Computed values

TaTi3Si2Ge2 (Pmm2), Mo_Ta, 1 in every 4 substituted; HSE06 (remark: doubtful: it includes the strain energy of another functional's geometry); substitutional energy 0.41 eV
AgP3O8 (C2/m), Cd substituting for Ag, 1 in 4; r2SCAN; substitutional energy 0.34 eV
Mg4Pd3 (R-3), Cu_Pd, 1 in every 12 substituted; r2SCAN+rVV10+SOC (remark: doubtful: it includes the strain energy of another functional's geometry); substitutional energy 1.31 eV
HfZr2TiO8 (C2/m), F_O (next to 1 Hf and 2 Zr), 1 in every 24 substituted; r2SCAN+D3(BJ)-ATM (remark: doubtful: it includes the strain energy of another functional's geometry); substitutional energy 0.51 eV